DFT results

crystal	symmetry	case	method	remark	result
W2PtPd3	-	(110) film, about 9 Å thick (on the ordered crystal's own axes), with Ag for the outermost Pd	optB86b-vdW	-	work function 5.14 eV
Al$_{3}$Au$_{2}$IrZrHf$_{2}$(010) surface	Amm2, #38	17.5 Å film	HSE	doubtful: it includes the strain energy of another functional's geometry	surface energy γ 1.99 J/m^2
Zn$_{3}$Ni$_{2}$Nb	P4/mmm, #123	-	GGA-PBEsol	without LO-TO splitting	highest optical phonon frequency at Γ 253 cm^-1
Sn$_{4}$AuPt	P4/mmm, #123	-	r²SCAN	-	DOS near E$_{F}$ (about ±0.2 eV) 0.411 states/eV per atom